When a neutral vacancy on the N sublattice in tetragonal LiH₂N (32 atoms per supercell) is calculated with WC, the cell spin magnetic moment is 1 μ_B and the largest atomic spin magnetic moment is 0.044 μ_B.